First-principles data

Task: estimate the DFT (r2SCAN) result for intermetallic Gd2Ni2Al (space group Immm, #71).
Answer: formation energy -0.5 eV per atom

Task: estimate the r²SCAN+DMFT at 600 K with no U on the anions, paramagnetic result for Y2Ru2O7 pyrochlore (double counting: following, bands: r2scan, kelvin: 600).
Answer: paramagnetic DMFT band gap 0.0 eV

Task: estimate the DFT (r2SCAN) result for intermetallic Mn2Rh (space group Cmcm, #63).
Answer: reaction energy for releasing solid Mn 0.33 eV per Mn atom

Task: estimate the DFT (r2SCAN) result for intermetallic Ni3Zn(213) surface (space group I4/mmm, #139).
Answer: E_vac − E_F 4.6 eV

Q: What does hybrid DFT (HSE06) give for 4H-ZnS?
A: The computed lowest direct bandgap is 3.41 eV.
Measurements on it find a band gap of 3.85 eV (4H).

Task: estimate the DFT-PBEsol result for scandium indium tantalum oxide (Sc3In5TaO14) (space group P321, #150).
Answer: mean atomic volume 13 Å^3/atom

Q: What does DFT (r2SCAN) give for HgAu2SiSe2S2 (space group C2, #5)?
A: The B_0 is 34 GPa.

Task: estimate the r²SCAN+U result for magnesium manganese fluoride (Mg2MnF6) (space group P-31m, #162) (remark: the magnetic order is undecided).
Answer: highest magnetic moment on any atom 4.32 μB, saturation magnetisation μ_0M_s 0.00 T and energy of the lowest non-ferromagnetic order relative to the ferromagnetic state 0.0 meV per magnetic atom